When a Ga dangling bond (backed by two As and one O) near the interface of Al2O3 on cation-terminated In0.5Ga0.5As(001) (0.5 Å into the In0.5Ga0.5As from interface 1, the upper cation-terminated (001) face of In0.5Ga0.5As against Al2O3, total charge 0, reaction: among the atoms of Ga-H + HCl, a step that breaks Cl-H and forms In-Cl, Al-O and H-H) is calculated with r2SCAN (remark: one path at one site in one model; a more direct path may be much lower; the H2 is bound to the site; the start is hardly a minimum; the products have a lower arrangement; only H's modes are counted, with one too many at the saddle; not checked against measurements), the zero-point energy correction to the forward activation energy, with hydrogen is 0.002 eV, the zero-point energy correction to the forward activation energy, with deuterium is 0.001 eV, the zero-point energy correction to the reverse barrier for hydrogen is -0.036 eV, the zero-point vibrational energy correction to the reverse activation barrier, deuterium isotope is -0.025 eV, the ZPE(final state) − ZPE(initial state), H isotope is 0.038 eV and the ZPE correction to ΔE_rxn with D in place of H is 0.027 eV.
We ran r2SCAN on a regular N atom near the interface of nitrided SiO2 on the polar faces of 4H-SiC (1.0 Å into the 4H-SiC from interface 2, the C face, (000-1), of 4H-SiC against nitrided SiO2, total charge +1, reaction: H in a bond of the channel → H on the interface's N) (remark: one path at one site in one model; the reactants have a lower arrangement; only H's modes are counted; not checked against measurements) and found that its zero-point energy correction to the forward activation energy, with hydrogen is -0.110 eV, its zero-point energy correction to the forward activation energy, with deuterium is -0.078 eV, its zero-point energy correction to the reverse barrier for hydrogen is -0.175 eV, its zero-point vibrational energy correction to the reverse activation barrier, deuterium isotope is -0.124 eV, its ZPE(final state) − ZPE(initial state), H isotope is 0.064 eV and its ZPE correction to ΔE_rxn with D in place of H is 0.045 eV.